crystal; space group; system; theory; remark; result
gaseous MoF5(NH2); -; name: amidopentafluoromolybdenum; ωB97M-V//ωB97X-D3(BJ); not checked against measurements; "first vertical ionization energy 11.68 eV; AIE 10.31 eV; vertical electron affinity 2.95 eV; AEA 3.73 eV; anion VDE 4.18 eV"
fluorine-functionalized amorphous SiO2 at a coverage of 4.1 F/nm²; -; reaction RuO4 → RuO4* (with its Ru=O added across a bond of the surface's Si, which opens), 1.45 nm² supercell, gas pressure 10 Pa; transition-state theory on HSE06-D3(BJ)//r²SCAN+rVV10; "r2SCAN+rVV10 missed its lab check on sticking probabilities; a higher saddle may lie on the way; an unconfirmed saddle; one patch of a glass that a learned potential made; the slab has a lower form; with estimated vibrations"; "Arrhenius activation energy Ea with the adsorbed state as initial state, T = 250 °C 1.20 eV; log10 of the forward rate constant from the adsorbed state (s⁻¹) at 250 °C -0.4; log10 of the one-way (forward) rate per site in s⁻¹ at 250 °C, with no reverse reaction -6.6"
sinoite (disilicon dinitride oxide); -; Al interstitial, minimum-energy geometry along the jump path; GGA-PBEsol; not checked against measurements; "lowest principal value of the force dipole tensor at defect charge q = +1, Fermi level at the top of the valence band (positive when it dilates the crystal) 2.6 eV; P2 (principal elastic dipole components ordered P1 ≤ P2 ≤ P3, positive = expansive), q = +1, EF = E_VBM 8.1 eV; largest eigenvalue of the defect force-dipole tensor at charge +1, with the Fermi level at the valence band edge (positive when the defect expands the lattice) 8.6 eV"
ruthenium aluminide; #221; unsupported 1.04-nm-thick nanosheet with (100) faces, made, 7 atomic layers, Al-terminated on both sides, T = 300 K, transport along [011]; RPBE on rescaled r²SCAN geometries; not checked against measurements; "Sharvin conductance per width GSh/W at a Fermi-level offset of -0.2 eV 14.2 G₀/nm; Sharvin conductance per width GSh/W at a Fermi-level offset of -0.1 eV 12.5 G₀/nm; Sharvin conductance per width GSh/W at a Fermi-level offset of +0.1 eV 8.66 G₀/nm; Sharvin conductance per width GSh/W at a Fermi-level offset of +0.2 eV 8.10 G₀/nm"